Calculated properties

crystal	symmetry	functional	remark	result
orthorhombic LaAsTe(100)/tetragonal CuGaSe2(110) heterojunction	-	r2SCAN+rVV10 with HSE06 band edges	-	valence band offset (LaAsTe relative to CuGaSe2) 0.958 eV; conduction band offset (LaAsTe relative to CuGaSe2) 0.0497 eV
antimonene/MoTeSe bilayer	-	r2SCAN+rVV10 with HSE06 band edges	this method failed a lab check: barrier for holes	valence band offset (MoTeSe relative to antimonene) -0.786 eV
NiSi2 on GaAs(001)	-	r2SCAN with HSE06 band edges	this method failed a lab check: a barrier's change between two contacts on one III–V crystal; this method failed a lab check: a barrier's change between two nitrides or other such compounds on Si or Ge	φBn 0.902 eV; φBp 0.324 eV
GaTe/ZrNI bilayer	-	r2SCAN+rVV10 with HSE06 band edges	this method failed a lab check: barrier for holes	valence band offset (ZrNI relative to GaTe) 0.211 eV
tetragonal CuAl2(110)/trigonal SiO2(01-11)	-	r2SCAN+rVV10	this method failed a lab check: work of separation	interface separation energy 1.13 J/m²
Cu2 Hf1 In1	Fm-3m	DFT-r2SCAN	-	work of adhesion at the interface with Zn(0001) calculated with the r2SCAN functional 2.19 J/m²; wetting ratio Wad/2γ with Zn(0001) (r²SCAN) 2.807
Fm-3m YSe(100) on R-3 NaBiO3(0001)	-	r2SCAN+rVV10 with HSE06 band edges	this method failed a lab check: a barrier's change between two metals on one substrate	φBn -0.764 eV; φBp 3.40 eV
rhombohedral RbErO2(0001)/hexagonal MoTe2(0001) heterojunction	-	r2SCAN+rVV10 with HSE06 band edges	4f levels left out	valence band offset (RbErO2 relative to MoTe2) 0.107 eV; conduction band offset (RbErO2 relative to MoTe2) 3.99 eV
Zn0.4375Cd0.5625Se/Hg0.3125Cd0.0625Mg0.625S0.3125Se0.6875 interface, coherently strained to (001)-oriented InP	-	HSE06 + SOC	-	conduction band offset (Hg0.3125Cd0.0625Mg0.625S0.3125Se0.6875 relative to Zn0.4375Cd0.5625Se) -0.0107 eV; valence band offset (Zn0.4375Cd0.5625Se relative to Hg0.3125Cd0.0625Mg0.625S0.3125Se0.6875) 0.394 eV; computed bandgap of Zn0.4375Cd0.5625Se 1.68 eV; computed bandgap of Hg0.3125Cd0.0625Mg0.625S0.3125Se0.6875 2.07 eV
cubic Cu(100)/orthorhombic BiVO4(010)	-	r2SCAN+rVV10	-	shortest film–substrate distance 1.97 Å; interface dipole potential step ΔV -0.391 eV
hexagonal ZnO(11-20)/orthorhombic InVO4(011)	-	r2SCAN+rVV10	-	interface separation energy 0.964 J/m²; shortest film–substrate distance 2.00 Å; interface dipole potential step ΔV -0.752 eV
β-Ga2O3/β-AlGaO3 interface, coherently strained to (−201)-oriented β-AlIn0.25Ga0.75O3	-	a dielectric-dependent hybrid + SOC	this method failed a lab check: barrier for holes	valence band offset (β-Ga2O3 relative to β-AlGaO3) 0.164 eV
P63/mmc K3As(0001) on P63/mmc MoS2(0001)	-	r2SCAN+rVV10	-	interface separation energy 0.523 J/m²; shortest film–substrate distance 3.18 Å; interface dipole potential step ΔV -2.63 eV
Al0.125Ga0.875As/Al0.8125Ga0.1875As0.1875P0.8125 interface, coherently strained to (001)-oriented GaAs	-	HSE06 + SOC	-	conduction band offset (Al0.8125Ga0.1875As0.1875P0.8125 relative to Al0.125Ga0.875As) -0.223 eV; valence band offset (Al0.125Ga0.875As relative to Al0.8125Ga0.1875As0.1875P0.8125) 0.647 eV; computed bandgap of Al0.125Ga0.875As 1.44 eV; computed bandgap of Al0.8125Ga0.1875As0.1875P0.8125 1.86 eV
monoclinic NbSe3(001)/hexagonal WN(10-10)	-	r2SCAN+rVV10	-	shortest film–substrate distance 2.96 Å
tetragonal AgInS2(101)/cubic PbTe(110), lattice match 2	-	r2SCAN+rVV10	-	interface separation energy 0.651 J/m²; shortest film–substrate distance 2.81 Å; interface dipole potential step ΔV 1.22 eV